Q: What does MACE-MPA-0 (machine-learned potential) give for PtCuPd₄Fe₂ (space group #65) (at 12 GPa)?
A: The atomic volume is 13.6 Å3/atom.

Q: What does r²SCAN give for trigonal BaSi₂?
A: The lowest ω_opt(Γ) (< 0 if imaginary) is 138.5 cm-1.